1. MoSiC₂ in #156: PET-MAD-S 1.6 (machine-learned potential) minimum optical phonon frequency ω_min at the Γ point (imaginary modes negative) 163.1 1/cm
2. SrHfTa₂O₈ in #8, -1.5% equibiaxial strain in (001): DFT (PBEsol) a-axis lattice constant 14.85 angstrom, b 3.807 angstrom, unit cell dimension c 5.587 angstrom, ρ 7.980 g/cc, average distance from each atom to its closest neighbor 1.982 angstrom, minimum first-shell distance around O 1.868 angstrom
3. TiSi2O6 in C222: HSE06 hybrid DFT calculated E_g^dir 6.232 eV
4. HfSi₂O₆ in #21, -1.6% equibiaxial strain in (100): WC (remark: doubtful) directional harmonic mean hole mass ⟨1/m_h*⟩⁻¹ 1.918 m_e